DFT results

rhombohedral AlAs6In6P (R3m, rhombohedral) by DFT (PBEsol) (remark: doubtful) → lattice thermal conductivity along the c axis at 300 K 9.979 W/(m K)
ferroelectric LiTaO3 (R3c) by r2SCAN meta-GGA (remark: doubtful) → lattice thermal conductivity along the c axis at 300 K 8.689 W/(m K) [measured: thermal conductivity = 4.4 W/(m K) (298 K)]
trigonal aluminum scandium indium nitride (AlSc4InN6) (P3m1, trigonal) by r2SCAN meta-GGA (remark: doubtful) → lattice thermal conductivity along the c axis at 300 K 7.075 W/(m K)
tetragonal Ge2Si (I-4m2, tetragonal) by DFT (PBEsol) (remark: doubtful: two programs disagree under PBEsol) → lattice thermal conductivity along the c axis at 300 K 40.09 W/(m K)
rhombohedral magnesium zinc sulfide (MgZn4S5) (R3m, rhombohedral) by DFT (PBEsol) (remark: doubtful) → lattice thermal conductivity along the c axis at 300 K 13.44 W/(m K)
rhombohedral MgS2Te2Zn3 (R3m, rhombohedral) by DFT (PBEsol) (remark: doubtful) → lattice thermal conductivity along the c axis at 300 K 2.815 W/(m K)
trigonal CInNSi (P3m1, trigonal) by r2SCAN meta-GGA (remark: doubtful) → lattice thermal conductivity along the c axis at 300 K 93.89 W/(m K)
tetragonal As2Ga3Sb (I-4m2, tetragonal) by r2SCAN meta-GGA (remark: doubtful: two programs disagree under PBEsol) → lattice thermal conductivity along the c axis at 300 K 19.12 W/(m K)